DFT results

When AlAuSr in P6₃/mmc is calculated with r2SCAN, the absorption cross section per unit volume of a small sphere in water from 400 to 700 nm is 44 μm²/μm³ and the absorption cross section per unit volume of a small sphere in water from 700 to 1350 nm is 9.8 μm²/μm³. When Zn₂AgPd in Fm3̄m is calculated with r2SCAN, the absorption cross section per unit volume of a small sphere in water from 400 to 700 nm is 43 μm²/μm³ and the absorption cross section per unit volume of a small sphere in water from 700 to 1350 nm is 0.53 μm²/μm³. We ran r2SCAN on gamma-brass Zn₁₁Co₂ and found that its absorption cross section per unit volume of a small sphere in water from 400 to 700 nm is 8.4 μm²/μm³ and its absorption cross section per unit volume of a small sphere in water from 700 to 1350 nm is 2.9 μm²/μm³. We ran r2SCAN on Ir₃RhY₂P₄ in P4̄m2 and found that its absorption cross section per unit volume of a small sphere in water from 400 to 700 nm is 13 μm²/μm³ and its absorption cross section per unit volume of a small sphere in water from 700 to 1350 nm is 7.0 μm²/μm³. We ran r2SCAN on Al2SiO in I-42d and found that its absorption cross section per unit volume of a small sphere in water from 400 to 700 nm is 11 μm²/μm³ and its absorption cross section per unit volume of a small sphere in water from 700 to 1350 nm is 1.7 μm²/μm³. We ran r2SCAN on WGe2 in I4/mmm and found that its absorption cross section per unit volume of a small sphere in water from 400 to 700 nm is 4.5 μm²/μm³ and its absorption cross section per unit volume of a small sphere in water from 700 to 1350 nm is 0.79 μm²/μm³. When Hf2Ga3 in P4/m is calculated with r2SCAN, the absorption cross section per unit volume of a small sphere in water from 400 to 700 nm is 11 μm²/μm³ and the absorption cross section per unit volume of a small sphere in water from 700 to 1350 nm is 5.2 μm²/μm³. We ran r2SCAN on Bi₂In₁₅Ba₂ in R3̄m and found that its absorption cross section per unit volume of a small sphere in water from 400 to 700 nm is 8.4 μm²/μm³ and its absorption cross section per unit volume of a small sphere in water from 700 to 1350 nm is 2.2 μm²/μm³. When AgYSi in P6̄2m is calculated with r2SCAN, the absorption cross section per unit volume of a small sphere in water from 400 to 700 nm is 11 μm²/μm³ and the absorption cross section per unit volume of a small sphere in water from 700 to 1350 nm is 4.0 μm²/μm³. We ran r2SCAN on BaYB₂O₆ in R3̄ and found that its absorption cross section per unit volume of a small sphere in water from 400 to 700 nm is 1.6 μm²/μm³ and its absorption cross section per unit volume of a small sphere in water from 700 to 1350 nm is 9.9 μm²/μm³. When AlPd₆Y in P4/mmm is calculated with r2SCAN, the absorption cross section per unit volume of a small sphere in water from 400 to 700 nm is 13 μm²/μm³ and the absorption cross section per unit volume of a small sphere in water from 700 to 1350 nm is 5.0 μm²/μm³. We ran r2SCAN on Ga₅Pt₃La₂ in Ibam and found that its absorption cross section per unit volume of a small sphere in water from 400 to 700 nm is 17 μm²/μm³ and its absorption cross section per unit volume of a small sphere in water from 700 to 1350 nm is 6.0 μm²/μm³. We ran r2SCAN+rVV10 on FeHo₆Sb₂ in P6̄2m and found that its absorption cross section per unit volume of a small sphere in water from 400 to 700 nm is 17 μm²/μm³ and its absorption cross section per unit volume of a small sphere in water from 700 to 1350 nm is 6.9 μm²/μm³. When MoWTa in Fmm2 is calculated with r2SCAN, the absorption cross section per unit volume of a small sphere in water from 400 to 700 nm is 11 μm²/μm³ and the absorption cross section per unit volume of a small sphere in water from 700 to 1350 nm is 4.2 μm²/μm³. We ran r2SCAN on Sn₂InS₄ in Cmmm and found that its absorption cross section per unit volume of a small sphere in water from 400 to 700 nm is 11 μm²/μm³ and its absorption cross section per unit volume of a small sphere in water from 700 to 1350 nm is 9.6 μm²/μm³. We ran r2SCAN on Pt₄MgY₂Si₃ in P4̄m2 and found that its absorption cross section per unit volume of a small sphere in water from 400 to 700 nm is 24 μm²/μm³ and its absorption cross section per unit volume of a small sphere in water from 700 to 1350 nm is 7.5 μm²/μm³.